Crystal & Symmetry & Functional & Result \\
\hline
TeS & P1, #1 & r2SCAN+rVV10 & electron effective mass for density of states calculations 0.65 m0; effective DOS N$_c$ (T = 300 K) 1.3e+19 per cm³; ΔE to next CB 0.30 eV; effective mass of holes 0.40 m0; m*$_{DOS}$,h 1.3 m0; effective DOS N$_v$ (T = 300 K) 3.8e+19 per cm³ \\
InTaO4 & Pbcn & r²SCAN & electron effective mass for density of states calculations 1.1 m0; effective DOS N$_c$ (T = 300 K) 3.1e+19 per cm³; ΔE to next CB 0.33 eV; effective mass of holes 2.7 m0; m*$_{DOS}$,h 4.9 m0; effective DOS N$_v$ (T = 300 K) 2.7e+20 per cm³ \\
strontium gallate & P2$_1$/c, #14 & r²SCAN & electron effective mass for density of states calculations 0.38 m0; effective DOS N$_c$ (T = 300 K) 5.8e+18 per cm³; ΔE to next CB 1.65 eV; effective mass of holes 20 m0; m*$_{DOS}$,h 11 m0; effective DOS N$_v$ (T = 300 K) 9.1e+20 per cm³ \\
TiCsON & Pca2$_1$, #29 & r²SCAN & electron effective mass for density of states calculations 3.9 m0; effective DOS N$_c$ (T = 300 K) 2e+20 per cm³; ΔE to next CB 0.31 eV; effective mass of holes 4.4 m0; m*$_{DOS}$,h 8.4 m0; effective DOS N$_v$ (T = 300 K) 6.1e+20 per cm³ \\
BaSrZr2O6 & P4/mmm & r²SCAN & electron effective mass for density of states calculations 1.5 m0; effective DOS N$_c$ (T = 300 K) 4.4e+19 per cm³; ΔE to next CB 0.00 eV; effective mass of holes 2.0 m0; m*$_{DOS}$,h 6.3 m0; effective DOS N$_v$ (T = 300 K) 4e+20 per cm³ \\
LaSe2 & Pma2 & r2SCAN+rVV10 & electron effective mass for density of states calculations 0.42 m0; effective DOS N$_c$ (T = 300 K) 6.9e+18 per cm³; ΔE to next CB 0.62 eV; effective mass of holes 0.22 m0; m*$_{DOS}$,h 2.1 m0; effective DOS N$_v$ (T = 300 K) 7.5e+19 per cm³ \\
C$_6$H$_4$F$_3$N & P2$_1$2$_1$2$_1$, #19 & r2SCAN+rVV10 & electron effective mass for density of states calculations 2.1 m0; effective DOS N$_c$ (T = 300 K) 7.4e+19 per cm³; ΔE to next CB 0.00 eV; effective mass of holes 9.7 m0; m*$_{DOS}$,h 11 m0; effective DOS N$_v$ (T = 300 K) 8.6e+20 per cm³ \\
U$_2$O$_2$IBr & P4mm, #99 & r2SCAN+rVV10 & electron effective mass for density of states calculations 2.7 m0; effective DOS N$_c$ (T = 300 K) 1.1e+20 per cm³; energy offset of the next same-spin conduction band 0.01 eV; effective mass of holes 12 m0; m*$_{DOS}$,h 11 m0; effective DOS N$_v$ (T = 300 K) 9.7e+20 per cm³ \\
FeTi$_2$P$_3$O$_{12}$ & R$\bar{3}$c, #167 & r2SCAN+U & electron effective mass for density of states calculations 15 m0; effective DOS N$_c$ (T = 300 K) 1.4e+21 per cm³; energy offset of the next same-spin conduction band 0.00 eV; energy separation to the opposite-spin conduction band minimum 1.20 eV; effective mass of holes 12 m0; m*$_{DOS}$,h 7.7 m0 \\
TaO$_2$F$_5$ & Imm2, #44 & r2SCAN+rVV10 & electron effective mass for density of states calculations 45 m0; effective DOS N$_c$ (T = 300 K) 7.6e+21 per cm³; energy offset of the next same-spin conduction band 0.01 eV; splitting between the top valence band and the next same-spin band 0.00 eV \\
CuAsO$_2$ & C2, #5 & r²SCAN & electron effective mass for density of states calculations 3.7 m0; effective DOS N$_c$ (T = 300 K) 1.8e+20 per cm³; ΔE to next CB 0.11 eV; effective mass of holes 1.2 m0; m*$_{DOS}$,h 2.2 m0; effective DOS N$_v$ (T = 300 K) 8.4e+19 per cm³ \\
Tl$_2$Ge$_2$S$_5$ & C2/c, #15 & r2SCAN+rVV10 & electron effective mass for density of states calculations 3.0 m0; effective DOS N$_c$ (T = 300 K) 1.3e+20 per cm³; ΔE to next CB 0.06 eV; effective mass of holes 1.5 m0; m*$_{DOS}$,h 2.3 m0; effective DOS N$_v$ (T = 300 K) 8.6e+19 per cm³ \\